| compound | system | functional | remark | E_a for desorption of the gaseous product (Arrhenius, 250 °C) [eV] | lg(k_des/s⁻¹) for gaseous product desorption, T = 250 °C |
|---|---|---|---|---|---|
| a-SiO2 with a surface OH coverage of 4.1 per nm² | reaction O-H* + Ru(EtCp)2 → O-Ru(EtCp)* + EtCpH (Ru(EtCp)2 = bis(ethylcyclopentadienyl)ruthenium) at a full inhibitor layer of butyltrihydroxysilane (bound by Si(nBu)(OH)3 + H* → SiC4H11O2* + H2O; 2.8 per nm²), less one molecule per cell,, 1.45 nm² cell, gas at 10 Pa | transition-state theory on rev-vdW-DF2//r²SCAN+rVV10 | not checked against measurements; one patch of a glass that a learned potential made; the separated products may be too high; the slab has a lower form; with estimated vibrations | 1.00 | 8.1 |